Task: estimate the DFT (r2SCAN) result for intermetallic NiCu₄Zn₄ in I4/mmm.
Answer: d_NN(Ni–Zn) 2.46 Å and smallest copper–copper separation d_min 2.52 Å

Task: estimate the DFT (r2SCAN) result for HfTi₂AlC (hafnium titanium aluminum carbide) in P4/mmm.
Answer: d_NN(Ti–C) 2.09 Å, d_NN(Hf–C) 2.22 Å and d_NN(Hf–Al) 2.96 Å

Task: estimate the DFT (r2SCAN) result for intermetallic Sr₂AuZn₄Sn₃ in P-4m2.
Answer: d_NN(Zn–Sn) 2.65 Å, d_NN(Au–Zn) 2.70 Å and d_NN(Sr–Zn) 3.44 Å

Task: estimate the r2SCAN+U result for CsNaNpBr6 in P-31c.
Answer: d_NN(Np–Br) 2.78 Å, d_NN(Na–Br) 2.96 Å and d_NN(Cs–Br) 3.64 Å